Calculated properties

| compound | symmetry | case | functional | result | experiment |
|---|---|---|---|---|---|
| GeAs2Te4 | Cm | - | HSE06 | calculated E$_{g}$ (direct) 0.70 eV | - |
| Cd1 Cu2 O4 | I4$_{1}$/amd | - | r²SCAN+U | E$_{form}$ -0.78 eV atom⁻¹ | - |
| CsZnVO$_{4}$·H$_{2}$O | P1 | - | r2SCAN | modulus of rigidity 21 GPa; Young's modulus of elasticity 55 GPa | - |
| Se1 Sn2 Te1 | P2$_{1}$/c | (10-1) slab | r²SCAN+rVV10 | γ$_{surf}$ 0.33 J m⁻² | - |
| Cu1 Lu1 O2 | P6$_{3}$/mmc | temperature: 300 | Boltzmann equation in r²SCAN+U | directionally averaged κ$_{L}$ at 300 K (BTE, r2SCAN+U) 21.75 W/m-K; smallest eigenvalue of the κ$_{lat}$ tensor (r2SCAN+U, T = 300 K) 20.6 W/m-K; lattice thermal conductivity anisotropy κ$_{max}$/κ$_{min}$ at 300 K (r2SCAN+U, BTE) 1.16; mean relative phonon linewidth at 300 K (BTE, r2SCAN+U) 1.30 %; proportion of κ$_{lat}$ due to intermode phonon tunnelling at 300 K (Boltzmann transport, r²SCAN+U) 0.83 % | - |
| zinc germanium diarsenide (ZnGeAs$_{2}$) | P-4m2 | - | HSE06 | E$_{form}$ -0.20 eV atom⁻¹ | ZnGeAs2 (I-42d): formation enthalpy -73.2 kJ/mol |
| Cd2 Ge1 P4 Si1 | I-4 | temperature: 300 | Boltzmann equation in r²SCAN+rVV10 | direction-averaged lattice thermal conductivity κ$_{L}$ at 300 K from dispersion-corrected r2SCAN 12.9 W/m-K; lattice thermal conductivity along the least conductive direction at 300 K (BTE, r2SCAN) 12.04 W/m-K; ratio of largest to smallest principal lattice thermal conductivity at 300 K from the phonon Boltzmann equation at the r²SCAN level 1.10; r2SCAN Boltzmann-equation mean phonon linewidth relative to frequency at 300 K 0.88 %; relative coherence contribution to the lattice thermal conductivity at 300 K (BTE, r2SCAN) 0.43 % | - |
| lithium niobite (LiNbO$_{2}$) | - | - | r2SCAN | compression modulus 167 GPa | - |